PBEsol run on Al6PAs5 (P3m1) (remark: without LO-TO splitting) finished: highest zone-center phonon = 434 cm-1
r²SCAN run on CaCu2Ge2 (I4/mmm) finished: resistivity times mean free path, ρλ (along c) = 9.681 10⁻¹⁶ Ω m²